DFT results

compound  system  method  remark  result
gaseous BH2N(C(CH3)(NCH3))(CH3)  10 Pa in 100 Pa of N2  unimolecular rate theory on ωB97M(2)//PBE0-D3(BJ)  the same calculation in ωB97M-V missed its lab check on main-group rates; faster routes may be missing  log10 of the upper-bound overall first-order rate of one-step unimolecular decomposition in s⁻¹ at 100 °C -19.0; log10 of the upper-bound overall first-order rate of one-step unimolecular decomposition in s⁻¹ at 200 °C -11.2; log10 of the upper-bound overall first-order rate of one-step unimolecular decomposition in s⁻¹ at 300 °C -6.1; log10 of the upper-bound overall first-order rate of one-step unimolecular decomposition in s⁻¹ at 400 °C -2.5; temperature giving an upper bound of 0.01 s⁻¹ on the total first-order rate constant for one-step unimolecular decomposition 415 °C
In-Zn-O in the amorphous phase (In:Zn at. ratio 1:3)  H atom (neighbours Zn at 1.77 Å (which has 3 O), In at 1.87 Å (5 O); nearest O at 2.55 and 2.69 Å) at an O vacancy holding one H (charge +1; as H on metal; the missing O was bonded to 3 In and 1 Zn; nearest metals Zn at 2.0 Å, In at 2.1 Å, In at 2.2 Å, In at 2.7 Å and Zn at 2.8 Å)  LAK on r2SCAN geometries  such values missed their lab check, which had only other elements; a learned potential made the glass  ²H quadrupole coupling constant C_Q 0.047 MHz; asymmetry parameter η of the electric field gradient tensor 0.63
a-InGaZnO4 model prepared by cooling at 270 K/ps  In atom (with a share of the trapped electrons; neighbours O at 2.06, 2.42 and 2.43 Å; nearest metal Zn at 3.14 Å; 2.84 Å from the defect) at interstitial H (charge -1; as a hydroxyl; nearest metals In at 2.6 Å, In at 2.7 Å, Ga at 2.8 Å, In at 2.8 Å and In at 3.0 Å)  LAK on r2SCAN geometries  such values missed their lab check, which had only other elements; a learned potential made the glass; metals trap two of the electrons, and in HSE06 such forms are almost never as stable as charge +1; includes a lasting rearrangement of the glass  ¹¹⁵In NMR quadrupolar coupling parameter C_Q -545 MHz; asymmetry parameter η of the electric field gradient tensor 0.17
the gas-phase reaction SiCl3OCH(CH2N(CH3)2)(CH3) → SiCl3OCH(CH2NCH3)(CH3) + CH3  -  CCSD(T)//PBE0-D3(BJ)  not checked against measurements  reaction enthalpy at 298 K 322.6 kJ/mol